| crystal | system | theory | remark | eQV_zz/h (⁶⁷Zn) [MHz] | net unpaired spin inside the atomic Voronoi polyhedron [electrons] |
|---|---|---|---|---|---|
| ZnO (zinc oxide) | sulfur–sulfur defect pair (S_O–S_O), charge +1, spin 1/2, about Cs symmetry, nucleus: Zn with 3 O at 1.93 to 1.94 Å and 1 S at 2.34 Å, 2.34 Å from the atom with the most spin, mean of 2 alike | r²SCAN on HSE06 geometries | this charge is never the stable one | 25.7 | 0.036 |